According to r2SCAN, MnPd3Ga2 (P4/mmm) has a ρ × λ (worst axis) of 28.9 ×10⁻¹⁶ Ω m². At the r2SCAN level, SrNiC2 (Amm2) shows an average Bader volume per Sr atom of 16.9 Å3, an average Bader volume per Ni atom of 14.4 Å3 and an average Bader volume per C atom of 12.4 Å3.